DFT results

DFT-HSE06 run on tetragonal Al2SbBi [I-42d, no. 122] finished: theoretical E_gap = 1.22 eV
DFT-HSE06 run on CN [Pnnm], -4.5% biaxial strain in the (010) plane finished: theoretical E_gap = 5.66 eV
DFT-HSE06 run on triclinic Ga3Sb3Te4Se2 [P-1, no. 2] finished: theoretical E_gap = 0.00 eV
DFT-r2SCAN run on monoclinic Ni3CoPd2Pt2 [C2/m, no. 12] finished: theoretical E_gap = 0.00 eV